Relaxed structures from a DFT study of the reaction SiH3N(CH3)2* → N(CH3)2* + SiH3* on Co/Si-terminated CoSi(100) precovered with 8.5 Cl per nm²

They can include metastable forms and reference structures, such as a clean host or a free molecule. Learned potentials proposed many of the starting structures, and made any amorphous part.

A slab (Cl10Co48Si48), relaxed in rev-vdW-DF2 with the first 48 atoms held:
106
Lattice="12.4992 0 0 -3.1248 9.3744 0 0 0 25" pbc="T T F"
Co 0 2.219 6
Co 6.25 2.219 6
Co 3.125 5.344 6
Co 9.374 5.344 6
Co 0 8.469 6
Co 6.25 8.469 6
Si 0.983 0 6.055
Si 7.232 0 6.055
Si 4.107 3.125 6.055
Si 10.357 3.125 6.055
Si 0.983 6.25 6.055
Si 7.232 6.25 6.055
Si 4.687 0.58 6.874
Si 10.937 0.58 6.874
Co 2.468 1.562 6.929
Co 8.718 1.562 6.929
Si 1.562 3.704 6.874
Si 7.812 3.704 6.874
Co -0.657 4.687 6.929
Co 5.593 4.687 6.929
Si -1.562 6.829 6.874
Si 4.687 6.829 6.874
Co 2.468 7.812 6.929
Co 8.718 7.812 6.929
Co 4.687 2.468 8.21
Co 10.937 2.468 8.21
Co 1.562 5.593 8.21
Co 7.812 5.593 8.21
Co -1.562 8.718 8.21
Co 4.687 8.718 8.21
Si 0.58 1.562 8.264
Si 6.829 1.562 8.264
Si 3.704 4.687 8.264
Si 9.954 4.687 8.264
Si 0.58 7.812 8.264
Si 6.829 7.812 8.264
Co 5.344 0 9.139
Co 11.594 0 9.139
Si 3.125 0.983 9.084
Si 9.374 0.983 9.084
Co 2.219 3.125 9.139
Co 8.469 3.125 9.139
Si 0 4.107 9.084
Si 6.25 4.107 9.084
Co -0.906 6.25 9.139
Co 5.344 6.25 9.139
Si 3.125 7.232 9.084
Si 9.374 7.232 9.084
Co 0.009 2.23 10.409
Co 6.263 2.227 10.399
Co 3.117 5.341 10.425
Co 9.403 5.342 10.415
Co -0.002 8.456 10.438
Co 6.262 8.468 10.403
Si 4.104 3.105 10.491
Si 10.363 3.118 10.486
Si 0.979 6.226 10.545
Si 7.247 6.239 10.455
Si -2.139 9.364 10.51
Si 4.103 9.372 10.466
Si 10.925 0.553 11.312
Co 2.486 1.535 11.31
Co 8.731 1.533 11.299
Si 1.577 3.689 11.329
Si 7.824 3.669 11.313
Co 5.605 4.674 11.295
Si -1.533 6.784 11.326
Si 4.701 6.802 11.302
Co 8.735 7.771 11.324
Si 4.649 0.541 11.365
Co -0.627 4.642 11.368
Co 2.501 7.762 11.363
Co 7.847 5.59 12.541
Co 4.747 8.723 12.54
Co 10.935 2.447 12.582
Co 4.796 2.479 12.591
Si 6.891 1.515 12.744
Si 0.581 1.567 12.707
Si 3.751 4.668 12.74
Co 1.565 5.558 12.732
Si 0.591 7.803 12.738
Si 6.81 7.794 12.725
Co -1.599 8.654 12.652
Si 9.965 4.608 12.8
Co 8.49 3.011 13.44
Co 2.301 3.06 13.396
Co 2.307 9.293 13.439
Co 8.434 9.312 13.405
Si 6.343 4.041 13.537
Co -0.953 6.103 13.506
Co 5.379 6.122 13.486
Si 9.409 7.075 13.511
Si 3.307 7.229 13.582
Si 9.469 0.906 13.748
Si 0.076 3.896 13.715
Si 3.779 1.438 14.311
Cl 2.17 0.027 14.807
Cl 2.122 6.281 15.117
Cl 8.597 7.976 15.326
Cl 7.39 3.472 15.408
Cl -1.139 6.29 15.643
Cl 5.446 6.302 15.637
Cl 5.243 0.441 15.669
Cl 3.048 2.982 15.667
Cl -0.333 3.194 15.671
Cl 9.017 0.549 15.777
